First-principles data

Q: What does r²SCAN give for gallium(III) nitride in P63mc, no. 186 (wurtzite structure, in compression along [10-10], other stresses relaxed)?
A: The shortest Ga–N bond length at peak stress among bonds present in the unstrained crystal is 1.9 Å and the max. Ga-N interatomic distance at max. stress (zero-strain neighbor list) is 1.95 Å.